Measurements on unstrained Cu2ZnSiTe4 (stannite, I-42m) find a band gap of 1.47 eV (300 K, direct). We ran M06-HF on stannite Cu2ZnSiTe4 (I-42m) (+0.8% biaxial strain in the (001) plane) and found that its calculated band gap is 5.8 eV.

We ran HSE06 on Sc3GaSe3S3 (R3) (on the lattice of Sc3InSe3S3) and found that its calculated band gap is 1.7 eV.

When cubic ZrFe2Ge (Fm-3m) is calculated with LDA, the bulk modulus is 226 GPa.

When hexagonal RePt3 (P63/mmc) is calculated with r²SCAN (remark: without LO-TO splitting), the top optical phonon is 184 cm-1.

We ran HSE06 on tetragonal FeIrNi6 (P4/mmm) and found that its net moment is 1.2 μB/atom.

When trigonal tellurium (P3121) (+2.4% strain along [0001], no Poisson relaxation) is calculated with r²SCAN, the energy relative to the unstrained cell is 3.805 meV/atom and the uniaxial stress, positive in tension is 1.421 GPa.

We ran SevenNet-0 (machine-learned potential) on tetragonal InAl4N2As3 (I-4m2) (remark: doubtful: it relaxed to a cell whose proportions differ from the given one's by over 8%) and found that its energy of formation is -0.5 eV/atom.

We ran HSE06 on rhombohedral InAl3Sb2As2 (R3m) (biaxially strained by -0.75% in the (0001) plane) and found that its lattice constant a is 4.215 Å, its lattice constant c is 42.13 Å, its density is 4.527 g/cm³, its mean distance to the nearest neighbour is 2.557 Å, its shortest distance from Al to its first shell of neighbours is 2.466 Å and its longest distance from Al to its first shell of neighbours is 2.666 Å.

We ran PBEsol on rhombohedral Ca3Ni7SiGe (R-3m) (ordered R-3m structure with 100% unlike-atom pairs) and found that its density of states within about 0.4 eV of the Fermi level is 0.588 states/eV per atom, its shear modulus (Hill average) is 55.02 GPa, its Young's modulus (Hill average) is 141.5 GPa, its highest zone-centre vibration of the computed cell is 403.3 cm⁻¹, its energy relative to the R3m order is 0.065 meV/atom and its Poisson's ratio (Hill average) is 0.286.

When Ru2HfVN4 (R3m) (on the lattice of Al2HfVN4) is calculated with r²SCAN, the density of states within about 0.2 eV of the Fermi level is 0.383 states/eV per atom.

We ran MACE-MPA-0 (machine-learned potential) on tetragonal Sc4GaN5 (I4/m) and found that its lowest optical phonon at the zone centre (negative if imaginary) is 79.05 cm⁻¹.

When C3Te2 (Cmce) (at 4 GPa) is calculated with HSE06+D3(BJ), the calculated band gap is 0.0 eV.

We ran r²SCAN on hexagonal Zr6AlSi (P-6m2) and found that its density is 6.106 g/cm³, its mean distance to the nearest neighbour is 2.986 Å, its lattice constant a is 6.147 Å, its lattice constant c is 5.007 Å and its mean distance from the Al site to its 12 nearest neighbours is 3.058 Å.

When hexagonal CeZnGe (P63/mmc) is calculated with optB86b-vdW, the net moment is 0.3 μB/atom.

We ran SevenNet-l3i5 (machine-learned potential) on double perovskite barium zinc tungstate and found that its shear modulus (Hill average) is 44.37 GPa, its Young's modulus (Hill average) is 118.8 GPa, its elastic constant C11 is 151.6 GPa, its elastic constant C12 is 107.9 GPa, its elastic constant C44 is 71.05 GPa and its Poisson's ratio (Hill average) is 0.338.

We ran r²SCAN on tetragonal AuInS2 (P42/m) (biaxially strained by -0.5% in the (001) plane) (remark: doubtful: it relaxed to a cell whose proportions differ from the given one's by over 8%) and found that its hole mass (harmonic mean over directions) is 1.110 m_e, its energy relative to the unstrained cell is 0.148 meV/atom and its mean in-plane stress, positive in tension is -0.091 GPa.

We ran r²SCAN on tetragonal Nb4CrCuB4 (P4/m) and found that its bulk modulus is 259 GPa.

We ran r2SCAN+rVV10 on monoclinic Ni7AuAl4 (Pm) and found that its energy of formation is -0.5 eV/atom.

We ran PBEsol on tetragonal CsNaPo (P4/nmm) (remark: without LO-TO splitting) and found that its top optical phonon is 166 cm-1.

When trigonal HfTaSnS6 (P3m1) is calculated with rev-vdW-DF2, the energy of formation is -1.1 eV/atom.

When ZrNi4Sb (F-43m) is calculated with r²SCAN, the density of states within about 0.2 eV of the Fermi level is 0.324 states/eV per atom, the spin polarisation near the Fermi level is -71.52 % and the largest spin moment on one atom is 0.319 μB.

When InGa5B2P8 (R3m) is calculated with HSE06, the calculated smallest direct gap is 0.809 eV.

We ran HSE06 on monoclinic Y4AuAsSe2 (P2/m) (under uniaxial strain of +1.6% in the [010] direction) and found that its calculated band gap is 0.0 eV.

When tetragonal TaZrCo4Mo2 (P-4m2) is calculated with PET-OMat-S (machine-learned potential), the volume is 14 Å³/atom.